an α-In2Se3-type monolayer of In2S3, at -1% biaxial strain, relaxed from a polar start, fourfold metal below and sixfold above by r²SCAN (remark: not checked against measurements; another form is lower than the polar one) -> VB edge position relative to E_vac on the upper side -7.365 eV, E_C − E_vac,top -5.711 eV
antiparallel bilayer of CdI2-type CaCl2 on InSe in AbbA CbA stacking, sites lettered from the bottom, anions in capitals, strained to a common lattice by r2SCAN+rVV10 (remark: not checked against measurements) -> VBM relative to the vacuum level above (at 0.22 of the way from Γ to K) -6.102 eV, proportion of the valence-band-edge state localised in layer 1 from the bottom 97 %, proportion of the valence-band-edge state localised in layer 2 from the bottom 3 %, E_C(Γ) − E_vac,top -4.149 eV, CBM weight on layer 1 from the bottom 98 %, CBM weight on layer 2 from the bottom 2 %
5-layer stack of WSe2 in AbA BcB CaC AcA CaC stacking, sites lettered from the bottom, anions in capitals by LDA (remark: not checked against measurements) -> VB edge position relative to E_vac on the upper side -5.083 eV, E_C − E_vac,top -4.134 eV
rhombohedrally stacked H-MoTe2 bilayer (AbA/BcB from bottom to top), under a vertical pressure of 1 GPa, sites lettered from the bottom, anions in capitals by rev-vdW-DF2 with spin-orbit coupling (remark: not checked against measurements) -> VBM relative to the vacuum level above (at 0.03 of the way from Γ to K) -4.952 eV, proportion of the valence-band-edge state localised in layer 1 from the bottom 46 %, proportion of the valence-band-edge state localised in layer 2 from the bottom 54 %, E_CBM(0.60 Γ→K) − E_vac (top side) -4.069 eV, CBM weight on layer 1 from the bottom 62 %, CBM weight on layer 2 from the bottom 38 %
a parallel bilayer of CdI2-type ZnCl2 on H-MoTe2 in AbA BcA stacking, sites lettered from the bottom, anions in capitals, strained to a common lattice by HSE06 on r2SCAN+rVV10 geometries (remark: not checked against measurements) -> valence band maximum at the K point with respect to the top-surface vacuum level -5.089 eV, proportion of the valence-band-edge state localised in layer 1 from the bottom 100 %, proportion of the valence-band-edge state localised in layer 2 from the bottom 0.00 %, K-point conduction-band minimum (CBM) measured from the upper-surface vacuum level -3.554 eV, CBM weight on layer 1 from the bottom 100 %, CBM weight on layer 2 from the bottom 0.00 %
parallel bilayer of HfS2 on H-MoTe2 in AbA BcA stacking, sites lettered from the bottom, anions in capitals, strained to a common lattice by LDA (remark: not checked against measurements; rough, as the gap is nearly or fully closed) -> VB edge position relative to E_vac on the upper side -5.551 eV, E_C − E_vac,top -5.545 eV
parallel-stacked SnSe2 (top)/ZrSe2 (bottom) bilayer in the AbC AbC configuration, sites lettered from the bottom, anions in capitals, strained to a common lattice by optB86b-vdW (remark: not checked against measurements) -> VB edge position relative to E_vac on the upper side -5.830 eV, E_C − E_vac,top -5.455 eV
parallel bilayer of GaSe-type AlTe on InSe in AbbA BccB stacking, sites lettered from the bottom, anions in capitals, strained to a common lattice by LDA (remark: not checked against measurements) -> VB edge position relative to E_vac on the upper side -5.362 eV, E_C − E_vac,top -4.276 eV
MoS2/WS2/MoS2 van der Waals heterostructure with the bottom-to-top stacking sequence AbA/BcB/CaC, sites lettered from the bottom, anions in capitals, strained to a common lattice by LDA (remark: not checked against measurements) -> VB edge position relative to E_vac on the upper side -5.497 eV, E_C − E_vac,top -4.531 eV
bilayer of MoSSe (S-Mo-Se from the bottom) in AbA BaB stacking, sites lettered from the bottom, anions in capitals by rev-vdW-DF2 with spin-orbit coupling (remark: not checked against measurements) -> valence-band maximum (VBM) at Γ vs. vacuum above the slab -4.725 eV, proportion of the valence-band-edge state localised in layer 1 from the bottom 78 %, proportion of the valence-band-edge state localised in layer 2 from the bottom 22 %, K-point conduction-band minimum (CBM) measured from the upper-surface vacuum level -3.853 eV, CBM weight on layer 1 from the bottom 0.00 %, CBM weight on layer 2 from the bottom 100 %
monolayer GaSe-type GaTe on a polar monolayer of α-In2Se3, 1×1 on 1×1 cells, the polar layer strained to fit, the polar layer's dipole towards GaSe-type GaTe, which lies on its fourfold side by r2SCAN+rVV10 (remark: not checked against measurements) -> valence band maximum at 0.30 of the way from Γ to M relative to the upper vacuum level -5.338 eV, proportion of the valence-band-edge state localised in layer 1 from the bottom 100 %, proportion of the valence-band-edge state localised in layer 2 from the bottom 0.00 %, E_C(Γ) − E_vac,top -4.077 eV, CBM weight on layer 1 from the bottom 78 %, CBM weight on layer 2 from the bottom 22 %
monolayer SnSe in the SnS structure, at -2% strain along the armchair axis with the other axis held, relaxed from a polar start by PBEsol with spin-orbit coupling (remark: not checked against measurements; it has no polar well) -> VBM relative to the vacuum level above (at 0.84 of the way from Γ to Y) -3.975 eV, conduction band minimum relative to the vacuum above (at 0.84 of the way from Γ to X) -3.580 eV
stack of α-In2Se3 (fourfold side up), α-In2Se3 (fourfold side down) and α-In2Se3 (fourfold side down) (bottom to top) in AcBbA CbBaC AbBcA stacking, sites lettered from the bottom, anions in capitals by optB86b-vdW (remark: not checked against measurements; rough, as the gap is nearly or fully closed) -> VB edge position relative to E_vac on the upper side -6.441 eV, E_C − E_vac,top -6.518 eV
monolayer GeS in the SnS structure, at -4% biaxial strain, relaxed from a polar start by GGA-PBEsol (remark: not checked against measurements) -> VB edge position relative to E_vac on the upper side -3.896 eV, E_C − E_vac,top -3.347 eV
parallel-stacked bilayer MoSe2 in AbA BcB registry, at -4% biaxial strain, sites lettered from the bottom, anions in capitals by rev-vdW-DF2 with spin-orbit coupling (remark: not checked against measurements) -> valence band maximum at the K point with respect to the top-surface vacuum level -5.281 eV, proportion of the valence-band-edge state localised in layer 1 from the bottom 1 %, proportion of the valence-band-edge state localised in layer 2 from the bottom 99 %, E_CBM(0.56 Γ→K) − E_vac (top side) -4.267 eV, CBM weight on layer 1 from the bottom 55 %, CBM weight on layer 2 from the bottom 45 %
an antiparallel bilayer of PtS2 in AbC AcB stacking, at -4% biaxial strain, sites lettered from the bottom, anions in capitals by HSE06 on r2SCAN+rVV10 geometries (remark: not checked against measurements) -> VBM relative to the vacuum level above (at 0.29 of the way from Γ to K) -6.518 eV, proportion of the valence-band-edge state localised in layer 1 from the bottom 55 %, proportion of the valence-band-edge state localised in layer 2 from the bottom 45 %, E_CBM(0.71 Γ→K) − E_vac (top side) -4.449 eV, CBM weight on layer 1 from the bottom 30 %, CBM weight on layer 2 from the bottom 70 %
parallel-stacked SnSe2 (top)/HfSe2 (bottom) bilayer in the AbC AbC configuration, sites lettered from the bottom, anions in capitals, strained to a common lattice by optB86b-vdW (remark: not checked against measurements) -> VB edge position relative to E_vac on the upper side -5.814 eV, E_C − E_vac,top -5.373 eV
an antiparallel bilayer of PtSe2 in AbC AcB stacking, under a vertical pressure of 8 GPa, sites lettered from the bottom, anions in capitals by LDA (remark: not checked against measurements) -> VB edge position relative to E_vac on the upper side -4.871 eV, E_C − E_vac,top -4.644 eV
3-layer stack of MoSi2N4 in AbBcBbA BcCaCcB AbBcBbA stacking, sites lettered from the bottom, anions in capitals by rev-vdW-DF2 (remark: not checked against measurements) -> VB edge position relative to E_vac on the upper side -5.557 eV, E_C − E_vac,top -3.968 eV
bilayer of WSSe (Se-W-S from the bottom) on MoSSe (S-Mo-Se from the bottom) in AbA CaC stacking, sites lettered from the bottom, anions in capitals, strained to a common lattice by r2SCAN+rVV10 (remark: not checked against measurements) -> valence-band maximum (VBM) at Γ vs. vacuum above the slab -5.888 eV, proportion of the valence-band-edge state localised in layer 1 from the bottom 35 %, proportion of the valence-band-edge state localised in layer 2 from the bottom 65 %, K-point conduction-band minimum (CBM) measured from the upper-surface vacuum level -4.488 eV, CBM weight on layer 1 from the bottom 100 %, CBM weight on layer 2 from the bottom 0.00 %
bilayer of GaSe-type In2SSe (S-In-In-Se from the bottom) on InSe in AbbA BccB stacking, sites lettered from the bottom, anions in capitals, strained to a common lattice by r2SCAN+rVV10 (remark: not checked against measurements) -> VBM relative to the vacuum level above (at 0.15 of the way from Γ to K) -5.930 eV, proportion of the valence-band-edge state localised in layer 1 from the bottom 59 %, proportion of the valence-band-edge state localised in layer 2 from the bottom 41 %, E_C(Γ) − E_vac,top -4.392 eV, CBM weight on layer 1 from the bottom 21 %, CBM weight on layer 2 from the bottom 79 %
ML SnSe2/ML Ga2Se3 vdW heterostructure (Ga2Se3 in the polar α-In2Se3 phase), 1×1 on 1×1 cells, the polar layer strained to fit, the polar layer's dipole towards SnSe2, which lies on its fourfold side by optB86b-vdW (remark: not checked against measurements; rough, as the gap is nearly or fully closed) -> VB edge position relative to E_vac on the upper side -5.406 eV, E_C − E_vac,top -5.396 eV
SnS monolayer (SnS structure type), at +4% strain along the zigzag axis with the other axis held, relaxed from a polar start by r²SCAN (remark: not checked against measurements) -> VB edge position relative to E_vac on the upper side -5.099 eV, E_C − E_vac,top -3.030 eV
parallel-aligned GaS homobilayer with AbbA-BccB stacking order, sites lettered from the bottom, anions in capitals by HSE06 on r2SCAN+rVV10 geometries (remark: not checked against measurements) -> VBM relative to the vacuum level above (at 0.17 of the way from Γ to K) -6.504 eV, proportion of the valence-band-edge state localised in layer 1 from the bottom 50 %, proportion of the valence-band-edge state localised in layer 2 from the bottom 50 %, E_CBM(M) − E_vac (top side) -3.648 eV, CBM weight on layer 1 from the bottom 48 %, CBM weight on layer 2 from the bottom 52 %